DFT results

| compound | case | theory | remark | overall free-energy barrier ΔG‡ (25 °C, largest climb from the reactants or any earlier minimum) [kJ/mol] |
|---|---|---|---|---|
| wet chemical oxidation of the Si-Ge bond in SiGe (cluster model Si(GeH3)(OH)2-GeH3) by aqueous H2O2 | alternative to the lowest reaction path found, via single-step oxidation, 2 extra explicit waters, c(etchant) = 1 mol/L | ωB97M-V/C-PCM//B3LYP-D4 | this method missed its lab check; ωB97M-V's barriers for Ge and SiGe are far above those from measured etch rates | 111.2 |
| SiH(OH)2–GeH3 + H3O⁺(aq) (Si–Ge acid hydrolysis, SiGe cluster model) | explicit solvation by 3 further H2O, 1 mol dm⁻³ etchant, associative mechanism as an alternative to the lowest route found | PBE0-D3(BJ)/SMD//B3LYP-D4 | this method missed its lab check; a structure keeps a stray imaginary mode; probably too high, as the hydronium must stay beside the bond; ωB97M-V's barriers for Ge and SiGe are far above those from measured etch rates | 130.6 |